Simulation summary

SnGeSi (P3m1)
functional: PET-OMat-S (machine-learned potential)
atomic volume: 26.6 Å^3/atom

Ir2Si2TaZr (Pmn2_1)
functional: MACE-MPA-0 (machine-learned potential)
remark: without LO-TO splitting
highest Γ-point phonon frequency: 379 1/cm

InAlN2 (R-3m), neutral Li interstitial, under -0.5% of biaxial strain in the (0001) plane (on the ordered crystal's own axes), 28-atom cell
functional: PBEsol
maximum displacement of a host atom from its unrelaxed position: 0.252 Å

(11-20)-oriented AgAuI2 surface (R3m), d_slab = 4.6 Å
functional: PBE
E_vac − E_VBM: 4.92 eV

Al4C5HfZr (R3m)
functional: PET-MAD-S 1.6 (machine-learned potential)
formation energy per atom: -0.56 eV per atom

Mg2Sc (P6_3/mmc), neutral Mg vacancy, Mg-rich case, periodic cell with 24 atoms
functional: PBEsol
formation energy: 1.23 eV

gallium(III) phosphide (GaP), (110) slab, d_slab = 15.6 Å
functional: PBEsol
specific surface energy: 0.87 J/m2
experimental value: surface energy 1.9 J/m² (zinc-blende, (110) face)

(101)-oriented ThCr2Si2-type As2LaNi2 surface, d_slab = 11.4 Å
functional: r2SCAN
work function φ: 4.58 eV